Ag4Ca7Sr3 (C2/m) by r²SCAN => mean Bader charge (Sr) 1.21 e, mean Bader charge (Ca) 0.86 e, mean Bader charge (Ag) -2.41 e
Zn3La3Ge2 (Cmcm) by r²SCAN => permittivity at 633 nm (ε1) 3.9, permittivity at 633 nm (ε2) 18
CoFeTaHf (F-43m) by r²SCAN => permittivity at 633 nm (ε1) 8.3, permittivity at 633 nm (ε2) 23
VSr2S4 (P2_1/m) by r2SCAN+rVV10 => electron mass (along b) 12 m_e, electron mass (at 10° from a) 12 m_e, electron mass (at 10° from the normal to the ab plane) 13 m_e
CoAsP (P2_1/c) by r²SCAN => elastic constant (C44) 115 GPa, elastic constant (C55) 97.7 GPa, elastic constant (C66) 141 GPa, elastic constant (C15) 20.3 GPa, elastic constant (C25) -12.5 GPa, elastic constant (C35) -50.5 GPa
Mn5Y2B4 (Fmmm) by r²SCAN => net moment 0.93 μB/atom
Li2V2O5F2 (Cc) by r2SCAN shifted to the HSE06 gap => refractive index at long wavelengths 2.10, electronic permittivity 4.42, refractive index at 589 nm 2.22, birefringence at long wavelengths 0.208, birefringence at 589 nm 0.242, Abbe number 12
Nb4CP2 (P-62m) by r²SCAN => absorption of a small sphere in water (400 to 700 nm) 12 μm²/μm³, absorption of a small sphere in water (700 to 1350 nm) 4.7 μm²/μm³